Simulation summary

Calculations on a V_C^{0} center in ordered Hf0.5Zr0.5C [R-3m] (28-atom cell, from the pure elements) with DFT-PBE (remark: doubtful: it includes the strain energy of another functional's geometry) yield a defect formation energy of 1.4 eV. Calculations on the Si2CN4 (100) surface [Aea2] (5.5 Å film) with PBE0@PBE yield a theoretical band-gap energy of 5.7 eV. Calculations on ordered Cd0.5Zn0.5S0.75Se0.25 [P3m1] with DFT-PBEsol yield a unit-cell parameter a of 3.995 Å and a unit cell dimension c of 13.18 Å. Calculations on TaWGeSi3 [Amm2] with DFT-PBEsol yield a formation energy per atom of -0.4 eV per atom.